Calculations on triclinic La4FeGa3O12 (P-1) with r2SCAN+U yield a formation energy of -3.00 eV/atom.